RPBE on rescaled r²SCAN geometries run on hexagonal rhenium (#194), free-standing (0001) slab, 4.02 nm thick,, 18 atomic layers (remark: not checked against measurements) finished: excess energy over the bulk crystal (0 K) = 0.112 eV/atom, excess energy per nominal surface area (0 K) = 2.42 J/m²